According to r²SCAN+rVV10, the reaction Si-O + H2O → Si-OH + H-O of one molecule with one Si-O bond in silicon oxycarbide (amorphous, 9 at% C, 0 at% H, model formula Si42C10O64) (at one 1.68 Å bond selected for low transition-state and product energies, attacked Si coordinated by 3 O and 1 C, leaving O by 2 Si, Si–O–Si angle 125°) (remark: the glass is a bond-switching model) has a zero-point correction to the energy of the molecule beside the bond before it reacts (relative to the free gas and the empty glass) of 0.06 eV, a zero-point correction to the transition-state energy (relative to the free gas and the empty glass) of 0.02 eV and a zero-point correction to the reaction energy (from the free gas and the empty glass) of 0.12 eV.